First-principles data

Compound, System, Method, Remark, Oxygen-17 quadrupolar coupling C_Q [MHz]
low-density a-InGaZnO₄ (ρ = 5.24 g/cm³), "O atom (bonded to 1 In and 2 Ga at 1.85 to 2.20 Å), defect-free, quenched sample 1", HSE06 on r2SCAN geometries, such values missed their lab check; a learned potential made the glass, 5.73